formula & system & functional & remark & in-plane optical dielectric constant (perpendicular to c) & ε$_∞$,∥ \\
\hline
Sr and Ti co-doped wurtzite GaN (25% and 25% of cation sites, respectively) & stress-free, Ga$_{24}$Sr$_{12}$Ti$_{12}$N$_{48}$ SQS supercell, one configuration & r²SCAN+rVV10 & this method missed its lab check & 6.34 & 6.30 \\
Zn and Ge co-doped wurtzite GaN (25% and 25% of cation sites, respectively) & stress-free, Ga$_{24}$Zn$_{12}$Ge$_{12}$N$_{48}$ SQS supercell, one configuration & r²SCAN+rVV10 & this method missed its lab check & 5.77 & 5.97 \\
wurtzite Zn$_{0.67}$Mg$_{0.33}$O with Na on 8.33% of the cation sites and compensating vacancies on 4.17% of the O sites & stress-free, Zn$_{28}$Mg$_{16}$Na$_4$O$_{46}$ SQS supercell, one configuration & DFT (LDA) & the same calculation in r2SCAN+rVV10 missed its lab check & 3.92 & 4.00 \\
Ca and Ge co-doped wurtzite GaN (4.17% and 4.17% of cation sites, respectively) & stress-free, Ga$_{44}$Ca$_2$Ge$_2$N$_{48}$ SQS supercell, one configuration & DFT-PBEsol & the same calculation in r2SCAN+rVV10 missed its lab check & 5.92 & 6.09 \\